Calculations on Mn₃CaGe₂ (P6₃/mmc) with r2SCAN yield an electrons per atom (filled shells, Mn 3d) of 5.6, a band centre from the Fermi level (filled shells, Mn 3d) of -3.32 eV, an electrons per atom (filled shells, Ge 4s) of 1.6, a band centre from the Fermi level (filled shells, Ge 4s) of -8.86 eV, an electrons per atom (filled shells, Ge 4p) of 3.8 and a band centre from the Fermi level (filled shells, Ge 4p) of -2.81 eV.